Task: estimate the r2SCAN+rVV10 result for CH4 adsorbed on bare α-MoO3(010) (coverage 0.77 per nm², intact).
Answer: deformation energy of the surface 0.01 eV, adsorbate contribution to the deformation energy 0.00 eV, interaction energy between the distorted adsorbate and distorted surface -0.13 eV, ΔEc,nl on adsorption (nonlocal dispersion term) -0.10 eV, change in zero-point energy upon adsorption 0.03 eV and highest adsorbate harmonic frequency 3156 1/cm

Q: What does r2SCAN+rVV10 give for SiH(NMe2)3 adsorbed on β-Si3N4(0001) with 6.0 OH and 6.0 NH per nm² (not dissociated, surface concentration 0.67E14 cm-2) (remark: the surface is metastable, as it has a lower form)?
A: The deformation energy of the surface is 0.39 eV, the adsorbate contribution to the deformation energy is 0.18 eV, the interaction energy between the distorted adsorbate and distorted surface is -1.52 eV and the ΔEc,nl on adsorption (nonlocal dispersion term) is -0.53 eV.

Task: estimate the r2SCAN+rVV10 result for iPrOH adsorbed on α-cristobalite SiO2(101) with 4.9 single silanols per nm² (not dissociated, surface concentration 0.61E14 cm-2).
Answer: deformation energy of the surface 0.28 eV, adsorbate contribution to the deformation energy 0.02 eV, interaction energy between the distorted adsorbate and distorted surface -1.22 eV and ΔEc,nl on adsorption (nonlocal dispersion term) -0.17 eV

Task: estimate the r2SCAN+rVV10 result for Si2Cl6 adsorbed on bare Ru(0001) (coverage 0.99 per nm², intact) (remark: at best metastable, as a reacted form is lower in r2SCAN+rVV10).
Answer: deformation energy of the surface 0.07 eV, adsorbate contribution to the deformation energy 0.15 eV, interaction energy between the distorted adsorbate and distorted surface -1.13 eV and ΔEc,nl on adsorption (nonlocal dispersion term) -0.79 eV